Ge dangling bond backed by two Si and one Ge near the interface of SiO2 on relaxed Si0.5Ge0.5(001), 0.5 Å into the Si0.5Ge0.5 from interface 2, total charge 0, reaction: Ge• + H2O → Ge-OH + H by r2SCAN+rVV10 + transition-state theory with a kT/h prefactor (remark: one path at one site in one model; the released atom ends up bonded, not free; not checked against measurements) => log10 of the zero-point-corrected forward rate per second (at 125 °C) 0.6, log10 of the zero-point-corrected forward rate per second (at 400 °C) 5.8, log10 of the zero-point-corrected reverse rate per second (at 125 °C) 3.3, log10 of the zero-point-corrected reverse rate per second (at 400 °C) 7.4
β-Si3N4(0001) bearing 6.0 NH2 groups and 6.0 NH groups per nm², reaction N-Zr(NEtMe)3* + NH3 → N-Zr(NH2)(NEtMe)2* + HNEtMe (co-reactant's ligand exchange; following N-H* + Zr(NEtMe)4 → N-Zr(NEtMe)3* + HNEtMe; the grafted Zr is bonded to one NH and one NH2 of the surface), 1.50 nm² slab cell by transition-state theory on RPBE//r2SCAN+rVV10 (remark: r2SCAN+rVV10 missed its lab check on barriers) => log10 of the rate constant of crossing the barrier in s⁻¹ (from the adsorbed state, 300 °C) 6.9, log10 of the rate constant of crossing the barrier in s⁻¹ (from the adsorbed state, 400 °C) 7.8
Hf on Si's site near the interface of Hf0.5Zr0.5O2/SiO2 on Si(001), 2.5 Å into the amorphous SiO2 from interface 2, the first interface of SiO2 with Hf0.5Zr0.5O2, at a site bonded to 4 O by hybrid DFT (HSE06) (remark: one site in one model; shallow levels aren't counted) => stable charge across the gap of Si 0.00 e
Ru(0001)/w-AlN(0001)/Ru(0001) junction in short circuit, 8 cation planes thick, hcp Ru strained to fit the film, abrupt single-domain model, with 1/3 N removed for each outermost cation at its top interface, polarized toward the top interface, planes counted from the interface that the polarization points away from by r2SCAN+rVV10 (remark: not checked against measurements) => density of states at the Fermi level in cation plane 7 0.0034 per eV per cation, density of states at the Fermi level in cation plane 8 0.033 per eV per cation
monoclinic zirconium dioxide (P2_1/c), pair made of an oxygen vacancy and a gallium atom occupying a zirconium lattice site, charge -2, spin 1/2, on the O site with 3 Zr at a mean 2.09 Å, about C1 symmetry, nucleus: Zr with 7 O at 2.09 to 2.27 Å, 3.36 Å from the atom with the most spin by PBEsol on HSE06 geometries (remark: not checked against measurements) => quadrupole coupling eQVzz/h of ⁹¹Zr -21.3 MHz
palladium silicide (P-62m), He trapped at a vacancy of Si, minimum-energy V_Si site, He neighbors: 9 Pd by r2SCAN+rVV10 on rescaled r2SCAN geometries (remark: not checked against measurements) => binding energy of interstitial He to the vacancy (positive if they attract, without zero-point energy) 1.11 eV, binding energy of interstitial He to the vacancy (positive if they attract, with zero-point energy from r2SCAN) 1.13 eV
scandium- and chlorine-doped ZrO2 in the nonpolar Pbcn o-phase (6.25% of cation sites and 3.12% of anion sites, respectively), relaxed lattice parameters and positions (zero stress), one Zr30Sc2O62Cl2 SQS, no configurational averaging by r2SCAN+rVV10 => mean Bader charge of Sc 2.12 e, mean Bader charge of Zr 2.69 e, mean Bader charge of O -1.35 e, mean Bader charge of Cl -0.71 e
crystalline Ru(GeCl3)2(CO)4, molecular solid, P21/c, 2 f.u. per primitive cell by rev-vdW-DF2 => mean Ru-C bond length 1.965 Å, mean Ru-Ge bond length 2.514 Å, shortest intermolecular Cl-C contact 3.46 Å, shortest intermolecular Cl-Cl contact 3.54 Å, shortest intermolecular O-O contact 2.95 Å
CH2CNH* on Co/Si-terminated CoSi2(110) by rev-vdW-DF2 => zero-point energy change on adsorption 0.1 eV, net Bader charge on the adsorbate -1.29 e, work function change on adsorption (one adsorbate per 1.21 nm²) -0.41 eV, highest harmonic wavenumber of the adsorbate 3356 cm-1
the reaction Si3H8* → SiH3SiHSiH3* + H* on Si-terminated HfSi(210) (axes b < c < a) by harmonic transition-state theory on optB88-vdW//rev-vdW-DF2 (remark: the same calculation in rev-vdW-DF2 missed its lab check on barriers; the barrier may be too low, as DFT didn't follow the whole path) => log10 of the backward rate constant in s⁻¹ (300 °C, per site at unit coverages) 7.4, log10 of the reaction probability per collision from the gas (300 °C) 0.0
amorphous multicomponent oxide with In, Ga and Zn cations in a mole ratio of 5:1:3, In atom (neighbours O at 2.04, 2.09, 2.10, 2.15 and 2.15 Å; nearest metal In at 3.08 Å; 2.69 Å from the defect) at an O vacancy with one H 2.3 Å away (charge 0; as H on metal; the missing O was bonded to 3 In and 1 Zn; the metals nearest to the vacant site are In at 1.9 Å, In at 2.0 Å, In at 2.7 Å, Zn at 2.7 Å and In at 3.4 Å) by LAK on r2SCAN geometries (remark: not checked against measurements; a learned potential made the glass; the structure isn't a minimum in HSE06; the isotropic part lacks core polarization; this form is never the stable one in HSE06) => isotropic ¹¹⁵In hyperfine coupling -38.9 MHz, principal ¹¹⁵In hyperfine value (smallest in size) -35.5 MHz, principal ¹¹⁵In hyperfine value (middle in size) -39.8 MHz, principal ¹¹⁵In hyperfine value (largest in size) -41.3 MHz
diniobium nitride (P-31m), tin diffusing by the vacancy mechanism, substitutional on the Nb site, paired with V_Nb by optB86b-vdW on r2SCAN geometries (remark: not checked against measurements; activation energies built on it missed their lab check) => migration barrier (within the (001) plane) 3.51 eV, upper bound on the migration barrier (in all three dimensions) 3.86 eV, top of the highest hop in which the guest moves (above the lowest guest-vacancy pair) 1.10 eV
interstitial F in a stack of monoclinic HfO2(010) between TiN(001) electrodes with 7.5 more O per nm², 10.8 Å from the electrode's outer plane at interface 2, in the monoclinic HfO2, 9.4×10¹³ per cm² by DFT (r2SCAN) (remark: one site in one model; only one void was searched; not checked against measurements) => formation energy at the electrode's Fermi level (against F2 molecules) -2.00 eV
AlH(CH3)2 adsorbed on Al-terminated θ-CuAl2(001) precovered with 1.1 iPr-amd per nm², 1.83 nm² cell, iPr-amd: N,N'-diisopropylacetamidinate by rev-vdW-DF2 => net Bader charge on the adsorbate -0.45 e, work function change on adsorption 0.14 eV, highest harmonic wavenumber of the adsorbate 3030 cm-1
Σ7 (321)[-111] symmetric tilt boundary in fcc Al doped substitutionally with Cd, boundary area 0.30 nm² per cadmium atom, laterally clamped tension normal to the boundary at 0 K, bicrystal with 52 sites, least width 4.9 Å, boundary spacing 14 Å, clean bicrystal length as gauge length, tension counted positive by DFT (PBEsol) => normal stress (at 15.75% strain) 6.4 GPa, normal stress (at 18% strain) 6.1 GPa, normal stress (at 21% strain) 6.9 GPa
monoclinic HfO2 (P21/c), Nb on Hf's site next to interstitial F, charge +1, spin 1/2, about C1 symmetry, nucleus: Hf with 7 O at 2.05 to 2.26 Å, 3.01 Å from the atom with the most spin by r2SCAN on HSE06 geometries => net spin on the atom (in its Voronoi cell) -0.006 electrons